Computed values

Calculations on a nanosheet of Mo1 O8 V2 with DFT (PBE) yield a calculated direct gap Eg,dir of 1.736 eV.